r2SCAN meta-GGA gives a random alloy of Fe0.5Ni0.5Si [P213] an average sphere-integrated spin moment magnitude per Fe atom of 0.45 μB. r2SCAN meta-GGA predicts that a statistically disordered mixed crystal of Sr4Ir0.5Rh0.5O6 [R-3c] has an average sphere-integrated spin moment magnitude per Ir atom of 0.70 μB, an average sphere-integrated spin moment magnitude per Rh atom of 0.19 μB and an average sphere-integrated spin moment magnitude per O atom of 0.06 μB. r2SCAN meta-GGA predicts that a statistically disordered mixed crystal of Hf0.625V0.375O2 [P2_1/c] has an average sphere-integrated spin moment magnitude per V atom of 0.79 μB. r2SCAN meta-GGA predicts that a random alloy of Y0.5Ca1.5Ru2O7 [Fd-3m] has an average sphere-integrated spin moment magnitude per Ru atom of 1.33 μB and an average sphere-integrated spin moment magnitude per O atom of 0.06 μB.